DFT results

Task: estimate the r2SCAN result for a neutral vacant Y site (Va_{Y}) in Y2Pt3ZnGa4 in P-4m2 (30-site supercell, all Δμ = 0 relative to the elemental phases).
Answer: formation energy 4.19 eV

Task: estimate the r2SCAN result for a neutral Co interstitial (Co_{i}) in Co2Ga3 in P-3m1 (30-atom supercell, Ga-rich conditions).
Answer: formation energy 0.01 eV

Task: estimate the r2SCAN+SOC result for neutral antisite Pd on the Cu sublattice (Pd_{Cu}) in Pd2CuIn in I4/mmm (calculated in a cell of 32 atoms).
Answer: density of states within about 0.4 eV of the Fermi level 0.263 states/eV per atom

Task: estimate the PBEsol result for the (010) face of Nb5Ge in Cmmm (20.3 Å thick).
Answer: work function 4.89 eV

Task: estimate the PBEsol result for the (001) surface of Ca2BiF in P21/c (10.3 Å film).
Answer: ionization energy 4.12 eV

Task: estimate the HSE06 result for a S atom occupying a C lattice site (S_{C}) (site 1 of 2) in 4H-silicon carbide in P6_3mc (site fraction 1/16).
Answer: computed widest gap near the Fermi level 0.890 eV and computed gap between filled and empty levels 0.890 eV
Measurements on undoped SiC (4H, P63mc) find a band gap of 3.2 eV (298 K).

Task: estimate the PBEsol result for the (001) face of HfTiN in C2/m (19.4 Å thick).
Answer: work function 3.82 eV

Task: estimate the LDA result for the (001) surface of HfPtPd2 in Cmcm (9.2 Å film) (remark: doubtful: it includes the strain energy of another functional's geometry).
Answer: surface energy 2.12 J/m2

Task: estimate the r2SCAN result for a Mo atom occupying a Nb lattice site (Mo_{Nb}) in NbVInC in P-3m1 (site fraction 1/8) (remark: doubtful: the average over energy may be far from the value at the Fermi level itself, and can even change the other way).
Answer: density of states within about 0.4 eV of the Fermi level 0.570 states/eV per atom

Q: What does MGGAC give for the (0001) face of lanthana in R-3c (5.1 Å thick)?
A: The ionization energy is 3.62 eV.

Q: What does LDA give for a Ga atom occupying a Hg lattice site (Ga_{Hg}) in Cd3HgTe4 in Amm2 (site fraction 1/4) (remark: doubtful: it includes the strain energy of another functional's geometry)?
A: The substitution energy is 0.09 eV.

Q: What does PBEsol give for NiPdIr4Si4 in C2/m?
A: The formation energy is -0.58 eV/atom.

Q: What does r2SCAN give for Ni5PdGe3 in Amm2?
A: The volume is 12.4 Å³/atom.

Task: estimate the PET-OMAD-S (machine-learned potential) result for V5Sn in Cmmm.
Answer: shear modulus (Hill average) 71.38 GPa, Young's modulus (Hill average) 187.1 GPa, Poisson's ratio (Hill average) 0.310, longitudinal speed of sound in a polycrystal 5.960 km/s, transverse speed of sound in a polycrystal 3.124 km/s and elastic Debye temperature 430.3 K

Q: What does r2SCAN+D3(BJ)-ATM+SOC give for a Ta atom occupying a Zr lattice site (Ta_{Zr}) (15-fold site) in Zr5Ge3 in P6_3/mcm (site fraction 1/20) (remark: doubtful: it includes the strain energy of another functional's geometry)?
A: The substitution energy is 1.41 eV.

Task: estimate the HSE06 result for BaMg3 in P63/mmc.
Answer: density of states within about 0.2 eV of the Fermi level 0.791 states/eV per atom

Task: estimate the WC result for the (100) face of YCuOSe in P4/nmm (3.8 Å thick).
Answer: computed band gap 1.16 eV
In the lab, bulk YCuOSe (P4/nmm) shows an optical gap of 2.58 eV (polycrystal, bulk).

Task: estimate the PBEsol result for KCd2F5 in Immm (remark: doubtful).
Answer: hole mass (harmonic mean over directions) 8.181 m_e

Task: estimate the r2SCAN result for an Al atom occupying a Mg lattice site (Al_{Mg}) (site 1 of 3) in CaMg5As4 in P-3m1 (site fraction 1/35).
Answer: lattice constant a 4.307 Å, lattice constant c 13.83 Å, mean distance from the doped site to its 6 nearest neighbours 2.926 Å and change in volume per atom -0.060 %

Task: estimate the r2SCAN result for a neutral vacant Al site (Va_{Al}) (site 3 of 4) in WMoPtAl9 in P312 (calculated in a cell of 36 atoms).
Answer: mean outward shift of the defect site's first shell of neighbours -0.029 Å and largest shift of a host atom 0.155 Å

Q: What does PET-MAD-S 1.6+D3(BJ) (machine-learned potential) give for Hg8MgCdSe8Te2 in C2?
A: The formation energy is -0.38 eV/atom.

Q: What does HSE06 give for the (11-20) face of KBaSb in P6_3/mmc (8.9 Å thick)?
A: The computed band gap is 0.61 eV.

Task: estimate the LDA result for neutral antisite Cu on the Al sublattice (Cu_{Al}) (site 2 of 3) in IrNiCu2Al4 in Cmm2 (calculated in a cell of 32 atoms).
Answer: density of states within about 0.4 eV of the Fermi level 0.237 states/eV per atom

Task: estimate the PBEsol+DMFT result for the (11-20) face of HfNi2As2 in P-3m1 (5.9 Å thick).
Answer: computed band gap 0.00 eV